DFT results

GGA-PBEsol run on YZnGa3 in #107, (100)-oriented surface, 10.4 Å slab finished: electronic density of states near the Fermi level (within about 0.2 eV) = 0.280 states/eV per atom
LDA run on Mg4RhAu2Ag in #166 finished: electronic density of states near the Fermi level (within about 0.2 eV) = 0.330 states/eV per atom
AM05 run on Ge4C in #12, (110)-oriented surface, 3.6 Å slab finished: electronic density of states near the Fermi level (within about 0.2 eV) = 0.193 states/eV per atom
r²SCAN run on NbW2Mo in #225, (110)-oriented surface, 6.7 Å slab finished: electronic density of states near the Fermi level (within about 0.2 eV) = 1.025 states/eV per atom
optB88-vdW run on Nb3V in #225, (110)-oriented surface, 6.8 Å slab finished: electronic density of states near the Fermi level (within about 0.2 eV) = 1.472 states/eV per atom
GGA-PBEsol run on Cr4N in #43, (010)-oriented surface, 6.9 Å slab finished: electronic density of states near the Fermi level (within about 0.2 eV) = 1.004 states/eV per atom
LDA run on aluminum diboride, (10-11) slab, thickness of about 10 Å, with substitution of the outermost Al by Mn finished: electronic density of states near the Fermi level (within about 0.2 eV) = 0.341 states/eV per atom, spin polarization near E_F = -31.15 %, largest on-site spin moment = 2.993 Bohr magnetons
r²SCAN run on HfCoSi in I4/mmm finished: electronic density of states near the Fermi level (within about 0.2 eV) = 0.551 states/eV per atom
r2SCAN+D3(BJ) run on Pd4Au3Sn2 in #12 finished: electronic density of states near the Fermi level (within about 0.2 eV) = 0.295 states/eV per atom
rVV10 run on W2ReS3Se3 in #8 finished: electronic density of states near the Fermi level (within about 0.2 eV) = 0.552 states/eV per atom
HSE run on BaRhIn2, (001) slab, thickness of about 8 Å, with substitution of the outermost In by Al finished: electronic density of states near the Fermi level (within about 0.2 eV) = 0.187 states/eV per atom
r²SCAN run on NdNiSb2 in #129 finished: electronic density of states near the Fermi level (within about 0.2 eV) = 1.644 states/eV per atom, spin polarization near E_F = 63.83 %, largest on-site spin moment = 3.342 Bohr magnetons
HISS run on Au4Cu4Ge in I4/mmm, (001) surface, 3.8 Å film (remark: doubtful) finished: electronic density of states near the Fermi level (within about 0.2 eV) = 0.425 states/eV per atom
HSE run on HfPtNiIn in F-43m, (110) surface, 6.8 Å film finished: electronic density of states near the Fermi level (within about 0.2 eV) = 0.377 states/eV per atom
r²SCAN run on HfB in Cmcm finished: electronic density of states near the Fermi level (within about 0.2 eV) = 0.425 states/eV per atom, average v_F = 5.141 10⁵ m/s
r2SCAN+D3(BJ) run on SrNbIr in #129, (100)-oriented surface, 11.3 Å slab finished: electronic density of states near the Fermi level (within about 0.2 eV) = 1.008 states/eV per atom
AM05 run on Zr2Ti4MoN7 in C2/m, (100) surface, 9.6 Å film finished: electronic density of states near the Fermi level (within about 0.2 eV) = 0.477 states/eV per atom
TM run on SrMgPt2Si2 in P-3m1 finished: electronic density of states near the Fermi level (within about 0.2 eV) = 0.371 states/eV per atom
HSE run on CoSn4 in #125, (100)-oriented surface, 9.3 Å slab finished: electronic density of states near the Fermi level (within about 0.2 eV) = 0.469 states/eV per atom
GGA-PBEsol run on Ti2AlO5 in Cmcm, (001) surface, 4.8 Å film finished: electronic density of states near the Fermi level (within about 0.2 eV) = 0.580 states/eV per atom
r2SCAN+D3(BJ) run on zirconium ditelluride in #166, 2D sheet, layer count 4 finished: electronic density of states near the Fermi level (within about 0.2 eV) = 0.219 states/eV per atom
SCAN+rVV10 run on Au4Al in I4/m, (001) surface, 9.5 Å film finished: electronic density of states near the Fermi level (within about 0.2 eV) = 0.360 states/eV per atom
BEEF-vdW run on Ba2Cu3O5 in Immm, (010) surface, 3.9 Å film finished: electronic density of states near the Fermi level (within about 0.2 eV) = 0.289 states/eV per atom
r2SCAN+SOC run on CaBi in #194, (10-10)-oriented surface, 4.2 Å slab (remark: doubtful) finished: electronic density of states near the Fermi level (within about 0.2 eV) = 0.317 states/eV per atom